First-principles data

PBEsol ΔSCF on r²SCAN+rVV10 geometries run on α-cristobalite SiO2(101) with 4.9 Q³ silanols/nm², C atom (in C4H12NO3Si; bonded to 3 H and N; one of 2 alike) of the adsorbed product of the step O-SiMe2(NMe2)* + O3 → O-SiMe(NMe2)(CH2-OOOH)* (earlier: SiMe2(NMe2)2 binds at O-H and loses NMe2 as HNMe2), adsorbed at an areal density of 0.61/nm² (remark: its lab check passed, but had no case like this; the product may have lower forms) finished: C 1s BE (vs. E_vac of the adsorbate-free surface, one-point calibration to experiment) = 291.13 eV